[r2SCAN] Rh3TiHf2 (Immm): lowest plasmon frequency = 12.56 eV, spectral width of the hyperbolic regime = 0.00 eV